CsCl-type SiCo (space group Pm-3m) by PBE (remark: doubtful: the cell is unstable against strain in DFT) -> c11 193.3 GPa, c12 212.1 GPa, c44 69.69 GPa